[r²SCAN] cubic Laves phase YbAl₂: mean atomic volume = 20.0 Å3/atom
[r²SCAN] La₅RuGe₂ in Pbam, orthorhombic, Ru-99 Moessbauer spectrometry: δ(Ru) relative to metallic Ru = 0.30 mm/s, Ru Mössbauer quadrupole coupling constant e²qQ = 1.07 mm/s, V_zz at the Ru nucleus = 13.8 ×10²¹ V/m², EFG asymmetry (Ru) = 0.60